crystal & space group & method & result \\
\hline
Cu2Au12Zn5 & C2/m & DFT (r2SCAN) & electrons per atom (filled shells, Cu 3d) 9.8; band centre from the Fermi level (filled shells, Cu 3d) -2.35 eV; electrons per atom (filled shells, Au 5d) 9.8; band centre from the Fermi level (filled shells, Au 5d) -4.73 eV; electrons per atom (filled shells, Zn 3d) 10; band centre from the Fermi level (filled shells, Zn 3d) -7.71 eV \\
RbPaS3 & Pm-3m & r2SCAN + SOC & valence split off energy 0.045 eV; valence spin splitting 0.00 meV; valence spin splitting coefficient α 0.00 eV Å; conduction spin splitting 0.00 meV; conduction spin splitting coefficient α 0.00 eV Å \\
Ba2Cu2FeF12 & P-1 & hybrid DFT (HSE06) & calculated band gap 0.69 eV \\
2Ha-TaSe2 & - & hybrid DFT (HSE06) & hole mass in the heaviest direction 2.9 m_e; hole density of states mass 4.0 m_e; effective density of valence states at 300 K 2e+20 per cm³ \\
C12H20S6 & I41/a & r2SCAN+rVV10 shifted to the HSE06 gap & onset of direct absorption at 1 per μm 4.76 eV; calculated onset above band gap 0.11 eV; onset of direct absorption at 10 per μm 5.11 eV; direct absorption at 589 nm 0.00 per μm; efficiency of an ideal solar cell 0.5 μm thick by direct absorption 0.0 % \\
La2CoPt3Si4 & P-4m2 & DFT (r2SCAN) & states at Fermi level with spin-orbit coupling 0.40 per eV per atom; cohesive energy with spin-orbit coupling 5.71 eV/atom \\
NbW3Be8 & P3m1 & DFT (r2SCAN) & nearest neighbours (Be–Be) 2.19 Å; nearest neighbours (W–Be) 2.60 Å; nearest neighbours (Nb–Be) 2.63 Å \\
SrMgAu2Ge2 & P-3m1 & DFT (r2SCAN) & calculated band gap with spin-orbit coupling 0.00 eV \\
KDyS2 & R-3m & r2SCAN+rVV10 shifted to the HSE06 gap & refractive index at 589 nm (across c) 2.29; refractive index at 589 nm (along c) 2.16 \\
Ni3RhSi4 & Pm & DFT (r2SCAN) & permittivity at 633 nm (ε1) 8.5; permittivity at 633 nm (ε2) 18 \\
LaIrZn & Pnma & DFT (r2SCAN) & states at Fermi level with spin-orbit coupling 0.50 per eV per atom; cohesive energy with spin-orbit coupling 4.56 eV/atom \\
C14H14Cl2N2OZn & P-1 & r2SCAN+rVV10 & electrons per atom (filled shells, C 2p) 2.8; band centre from the valence band top (filled shells, C 2p) -5.09 eV; electrons per atom (filled shells, O 2p) 4.1; band centre from the valence band top (filled shells, O 2p) -4.93 eV; electrons per atom (filled shells, Cl 3p) 5.7; band centre from the valence band top (filled shells, Cl 3p) -1.71 eV \\
CsTlAg2Cl4 & I222 & r2SCAN + SOC & valence spin splitting 0.00 meV; conduction spin splitting 0.00 meV \\
Sr2Pd4Ga3Bi & P-4m2 & DFT (r2SCAN) & permittivity at 633 nm (ε1) -13; permittivity at 633 nm (ε2) 11 \\
Cu5As & Cmme & DFT (r2SCAN) & nearest neighbours (Cu–Cu) 2.50 Å; nearest neighbours (Cu–As) 2.58 Å \\
TlCaTiCl6 & C2/c & r2SCAN+U+rVV10 & band centre from the valence band top (filled shells, Cl 3p) -3.05 eV \\
Ba2Mg6Zn3 & P-62m & DFT (r2SCAN) & colour CIELAB (L*) 84; colour CIELAB (a*) 3; colour CIELAB (b*) 3; colour CIELAB (C*) 4 \\
ScNbNi2Sn2 & Pmn21 & DFT (r2SCAN) & electrons per atom (filled shells, Sc 3d) 1.9; band centre from the valence band top (filled shells, Sc 3d) -1.77 eV; electrons per atom (filled shells, Nb 4d) 4.3; band centre from the valence band top (filled shells, Nb 4d) -2.26 eV; electrons per atom (filled shells, Ni 3d) 8.8; band centre from the valence band top (filled shells, Ni 3d) -2.21 eV \\
CuFeI4 & I-4 & r2SCAN+U+rVV10 shifted to the HSE06 gap & calculated onset above band gap 0.08 eV; onset of direct absorption at 10 per μm 1.99 eV; direct absorption at 589 nm 27 per μm; efficiency of an ideal solar cell 0.5 μm thick by direct absorption 24.1 % \\
Y2Ir2In & C2/c & DFT (r2SCAN) & nearest neighbours (Ir–Ir) 2.48 Å; nearest neighbours (Ir–In) 2.74 Å; nearest neighbours (Y–Ir) 2.93 Å \\
BaY2Se4 & Cmcm & r2SCAN+rVV10 & mean Bader charge (Ba) 1.45 e; mean Bader charge (Y) 1.97 e; mean Bader charge (Se) -1.35 e \\
PbYbF7 & P21 & DFT (r2SCAN) & site moments (Yb) 0.98 μB \\
SrNiPt2Ga4 & R-3m & DFT (r2SCAN) & resistivity times mean free path along worst axis 51.9 ×10⁻¹⁶ Ω m² \\
cobaltomenite (CoSeO3·2H2O) & - & r2SCAN+U & elastic constant (C46) -4.6 GPa \\